Within DFT-PBEsol, randomly distributed I_W substitutional defects in cubic W (space group #229) (3.0 per 100 lattice sites) is found to have a typical distance from I to the nearest I of 5.36 Å, a typical distance from I to the nearest W of 2.75 Å and a typical distance from W to the nearest W of 2.70 Å.